{"compound": "ZrV8W3", "space_group": "P3m1", "method": "r²SCAN", "ΔEf [eV atom⁻¹]": -0.02}
{"compound": "Cu3(PO4)F3", "space_group": "R3", "method": "r2SCAN+U", "ΔEf [eV atom⁻¹]": -1.68}
{"compound": "CaMn(SO4)2", "space_group": "C2/m", "method": "r2SCAN+U", "ΔEf [eV atom⁻¹]": -2.15}
{"compound": "NiTh6Cl15", "space_group": "Im-3m", "method": "r2SCAN+rVV10", "ΔEf [eV atom⁻¹]": -2.20}
{"compound": "K2MgThTe4", "space_group": "P2/m", "method": "r2SCAN+rVV10", "ΔEf [eV atom⁻¹]": -1.33}
{"compound": "Sr3Pd2Sb4", "space_group": "C2/m", "method": "r2SCAN+rVV10", "ΔEf [eV atom⁻¹]": -0.94}
{"compound": "ordered Mg0.5Zn0.5Ni3N", "space_group": "Fm-3m", "method": "r²SCAN", "ΔEf [eV atom⁻¹]": -0.18}
{"compound": "Tl2Cu2MnTe4", "space_group": "C2/m", "method": "r2SCAN+rVV10", "ΔEf [eV atom⁻¹]": -0.29}
{"compound": "CaMg6NiO8", "space_group": "P4/mmm", "method": "r2SCAN+U", "ΔEf [eV atom⁻¹]": -2.78}
{"compound": "Hf5Fe4Pd", "space_group": "P4/mmm", "method": "r²SCAN", "ΔEf [eV atom⁻¹]": -0.24}
{"compound": "Rb2LaNdS4", "space_group": "P2/m", "method": "r2SCAN+rVV10", "ΔEf [eV atom⁻¹]": -2.16}
{"compound": "Ca3RuGa3", "space_group": "C2/m", "method": "r²SCAN", "ΔEf [eV atom⁻¹]": -0.46}
{"compound": "YSb3S6", "space_group": "P21/m", "method": "r2SCAN+rVV10", "ΔEf [eV atom⁻¹]": -0.84}
{"compound": "FrCoCl3", "space_group": "P63/mmc", "method": "r2SCAN+U+rVV10", "ΔEf [eV atom⁻¹]": -1.59}
{"compound": "ordered MnI1.5Br1.5", "space_group": "Pm", "method": "r2SCAN+U+rVV10", "ΔEf [eV atom⁻¹]": -0.68}
{"compound": "NH4BF4", "space_group": "Pnma", "method": "r2SCAN+rVV10", "ΔEf [eV atom⁻¹]": -1.91}
{"compound": "Ca2Pd4GaAl3", "space_group": "P-4m2", "method": "r²SCAN", "ΔEf [eV atom⁻¹]": -0.79}
{"compound": "MgNbB4", "space_group": "P6/mmm", "method": "r²SCAN", "ΔEf [eV atom⁻¹]": -0.51}
{"compound": "Pd5Zn", "space_group": "R32", "method": "r²SCAN", "ΔEf [eV atom⁻¹]": -0.21}
{"compound": "K2OsCOBr5", "space_group": "Pnma", "method": "r2SCAN+rVV10", "ΔEf [eV atom⁻¹]": -1.11}
{"compound": "YAc3P2N6", "space_group": "P-3m1", "method": "r²SCAN", "ΔEf [eV atom⁻¹]": -1.43}
{"compound": "La3RhAg2In3", "space_group": "P-62m", "method": "r²SCAN", "ΔEf [eV atom⁻¹]": -0.60}
{"compound": "Sr7In3O2", "space_group": "Cmmm", "method": "r²SCAN", "ΔEf [eV atom⁻¹]": -1.31}
{"compound": "Ba4LaSn3O12", "space_group": "Im-3m", "method": "r²SCAN", "ΔEf [eV atom⁻¹]": -2.54}